Computed values

| Formula | Space group | Case | Functional | Remark | Result |
|---|---|---|---|---|---|
| β-Si3N4 | - | Re substitutional on Si, net spin 1 μB at charge +2 and 2 μB at charge +1 | HSE06 | such values missed their lab check | PL band width W(0 K) for electron capture by the +2 state 0.50 eV |
| monoclinic HfO2 | P2_1/c | As substitutional on Hf, net spin 1 μB at charge -4 and 0 μB at charge -5 | r2SCAN | it has rearranged away from the named sites; one charge is never the lowest (negative U); the host also self-traps holes; such values missed their lab check | emission FWHM at 0 K for hole capture in charge state -5 0.44 eV |
| 4H-SiC | - | Cl substitutional on C, on the hexagonal site of C, net spin 1 μB at charge 0 and 0 μB at charge -1 | HISS | such values missed their lab check | emission FWHM at 0 K for hole capture in charge state -1 0.53 eV |
| quartz (SiO2) | P3_221 | H in an interstitial position next to a Ga substitutional on Si, net spin 1 μB at charge +1 and 0 μB at charge 0 | DD-r2SCAN | such values missed their lab check | PL band width W(0 K) for electron capture by the +1 state 0.76 eV |
| Si | - | substitutional Te, net spin 1 μB at charge +1 and 0 μB at charge 0 | HISS | such values missed their lab check | PL band width W(0 K) for electron capture by the +1 state 0.05 eV; emission FWHM at 0 K for hole capture in charge state 0 0.06 eV |
| monoclinic ZrO2 | P21/c | Re on Zr's site, net spin 2 μB at charge -1 and 1 μB at charge -2, in a metastable form at charge -2 | HISS | one charge is never the lowest (negative U); a lower electronic state was found; the host also self-traps holes; such values missed their lab check | emission FWHM at 0 K for hole capture in charge state -2 0.52 eV |
| sinoite (Si2N2O) | - | O-site vacancy, net spin 1 μB at charge +1 and 0 μB at charge 0 | HSE06 | one charge is never the lowest (negative U); such values missed their lab check | PL band width W(0 K) for electron capture by the +1 state 0.71 eV |
| hexagonal La2O3 | P-3m1 | O-site vacancy, on the O site with 6 La neighbours at a mean 2.73 Å, net spin 0 μB at charge +2 and 1 μB at charge +1, in a metastable form at charge +2 | HISS | such values missed their lab check | PL band width W(0 K) for electron capture by the +2 state 0.45 eV |
| InGaZnO4 | P2/m | Ir substitutional on Ga, with its cations ordered, net spin 0 μB at charge +2 and 1 μB at charge +1 | DD-r2SCAN | a lower electronic state was found; such values missed their lab check | PL band width W(0 K) for electron capture by the +2 state 0.55 eV |
| GaN | - | N-site vacancy, net spin 0 μB at charge +3 and 1 μB at charge +2 | HISS | one charge is never the lowest (negative U); such values missed their lab check | PL band width W(0 K) for electron capture by the +3 state 0.42 eV |
| sapphire (Al2O3) | - | Os substitutional on Al, net spin 2 μB at charge +1 and 1 μB at charge 0 | HSE06 | such values missed their lab check | PL band width W(0 K) for electron capture by the +1 state 0.72 eV; emission FWHM at 0 K for hole capture in charge state 0 0.70 eV |
| ordered Hf0.5Zr0.5O2 | Pc | O-site vacancy, on the O site with 2 Hf + 2 Zr neighbours at a mean 2.19 Å, net spin 1 μB at charge +1 and 0 μB at charge 0, in a metastable form at charge +1 | HSE06 | the host also self-traps holes; such values missed their lab check | emission FWHM at 0 K for hole capture in charge state 0 0.49 eV |
| β-Ga2O3 | - | C substitutional on O, on the O site with 3 Ga neighbours at a mean 1.91 Å, net spin 0 μB at charge +2 and 1 μB at charge +1, in a metastable form at charge +1 | DD-r2SCAN | one charge is never the lowest (negative U); the host also self-traps holes; such values missed their lab check | emission FWHM at 0 K for hole capture in charge state +1 0.59 eV |
| wurtzite AlN | P63mc | interstitial H, net spin 1 μB at charge 0 and 0 μB at charge -1 | DD-r2SCAN | one charge is never the lowest (negative U); such values missed their lab check | PL band width W(0 K) for electron capture by the 0 state 0.79 eV; emission FWHM at 0 K for hole capture in charge state -1 0.66 eV |
| Ge | - | substitutional Ir, net spin 0 μB at charge +1 and 1 μB at charge 0 | HISS | such values missed their lab check | emission FWHM at 0 K for hole capture in charge state 0 0.10 eV |
| GaAs | - | Pt substitutional on Ga, net spin 2 μB at charge +1 and 3 μB at charge 0 | DD-r2SCAN | the spin is unsure; such values missed their lab check | PL band width W(0 K) for electron capture by the +1 state 0.10 eV; emission FWHM at 0 K for hole capture in charge state 0 0.08 eV |